Computed values

At the DFT-r2SCAN level, a neutral Ta-on-Mo antisite in TaMoCN [P-3m1] (32-atom cell, from the pure elements) shows an E_form of -0.91 eV.

At the HSE06+D3(BJ) level, a neutral selenium vacancy defect (next to 1 Ti and 2 Zr) in Zr2TiSn2Se10 [C2/m, #12] (pure-element reservoirs, 30-atom supercell) (remark: doubtful: it includes the strain energy of another functional's geometry) shows an E_form of 3.31 eV.

At the MACE-MPA-0 (machine-learned potential) level, a neutral magnesium-on-silver antisite in BaMg2Ag4 [I4/mmm, #139] (pure-element reservoirs, 28-atom supercell) shows an E_form of 0.24 eV.

At the DFT-PBEsol level, a neutral S vacancy (site 1 of 3) in Ba2Sn3S8 [C2/m] (26-atom cell, from the pure elements) shows an E_form of 1.74 eV.